[Boltzmann equation in the hybrid HSE06] Y3BiS6 (space group P21/m), temperature: 300: average lattice thermal conductivity at room temperature from the Boltzmann transport equation (HSE06) = 1.81 W/mK, HSE06 lattice thermal conductivity along the least conductive direction at room temperature = 1.28 W/mK, ratio of maximum to minimum directional lattice thermal conductivity at room temperature from the Boltzmann transport equation with HSE06 = 2.17, mean ratio of phonon linewidth to phonon frequency at room temperature from the Boltzmann equation with HSE06 force constants = 2.39 %, off-diagonal share of the lattice thermal conductivity at room temperature in an HSE06 BTE calculation = 15.77 %
[AMSET without the carriers' screening of phonons (r²SCAN's bands fitted to HSE06's, with spin-orbit coupling)] orthorhombic MgHg₂Se₃ (space group Imm2), temperature: 900, bands: hse06, carriers: electrons, doping: 19: electron mobility at 900 K (AMSET) = 90 cm2/V·s, μe (AMSET, 900 K, second-best axis) = 85 cm2/V·s, polar optical phonon (POP) fraction of intrinsic electron scattering at 900 K = 97 %, inverse electron lifetime due to polar phonons in the impurity-free crystal at 900 K = 156.7 per ps, μn from AMSET at 900 K and 10¹⁹ electrons/cm³ = 77 cm2/V·s, AMSET n-type conductivity at 900 K for n = 10¹⁹ cm⁻³ = 123 S/cm
[DFT-r2SCAN] orthorhombic Li₂PtO₂ (space group Immm): net spin moment = 0.00 Bohr magnetons per atom
[r²SCAN+U] cubic Ca₄Al₆O₁₃ (space group I4̄3m): shear modulus of elasticity = 35 GPa, E = 95 GPa
[DFT-r2SCAN] Ti6Ga4N (space group C2221): D_calc = 5.99 g/cm^3, formation energy ΔEcp relative to the most competing phases = 110 meV/atom, E_coh = 4.73 eV per atom, N(EF) = 0.63 per eV per atom
[DFT-r2SCAN] Sc6Fe2Al (space group Immm): shear modulus of elasticity = 36 GPa, E = 93 GPa
[DFT-r2SCAN] CaGa2Al2 (space group I4/mmm): net spin moment = 0.00 Bohr magnetons per atom
[AMSET without the carriers' screening of phonons (r²SCAN's bands fitted to HSE06's, with spin-orbit coupling)] Zn2GaO2N (space group Cmc21): μh (AMSET, 300 K) = 19 cm2/V·s, AMSET-calculated p-type power factor maximized over carrier concentration at room temperature = 5.7 μW/(cm K²), thermoelectric power from AMSET for 10¹⁹ holes/cm³ at room temperature = 391 uV/K, μh (AMSET, 300 K, second-best axis) = 21 cm2/V·s, Fröhlich scattering rate for holes in the pristine material at room temperature = 43.7 per ps, Fröhlich scattering fraction for holes in the impurity-free crystal at room temperature = 79 %
[DFT-r2SCAN] trigonal AgScSe₂ (space group P3̄m1): net spin moment = 0.00 Bohr magnetons per atom
[DFT-r2SCAN] tetragonal CaCu₄P₂ (space group P4₂/mnm): average volume per atom = 14.2 A^3/atom
[DFT-r2SCAN] tetragonal Na₂HgGeTe₄ (space group I4̄): compression modulus = 21 GPa
[DFT-r2SCAN] orthorhombic Mg₃Pd₄Au (space group Pmmm): D_calc = 9.16 g/cm^3, formation energy ΔEcp relative to the most competing phases = 1 meV/atom, E_coh = 3.76 eV per atom, N(EF) = 0.21 per eV per atom
[r²SCAN, of the electrons alone, at long wavelengths] Sr4Ta2O9 (space group P-3c1): birefringence δ = 0.040, refractive index (RI) = 1.888
[r²SCAN, Reuss's bound at 300 K] CuAg8 (space group I4/mmm): bulk modulus in the Reuss approximation at room temperature from the r2SCAN meta-GGA = 97.3 GPa
[r²SCAN, without spin-orbit coupling, over all directions] trigonal PbSn₃O₈ (space group P3₂21): effective mass of electrons = 0.35 m0
[DFT-r2SCAN] Li2FeSiO4 (space group Pmn21): maximum local magnetic moment = 3.26 Bohr magnetons, magnetisation μ0M = 0.00 T, energy of the lowest non-ferromagnetic order relative to the ferromagnetic state = -5 meV per magnetic atom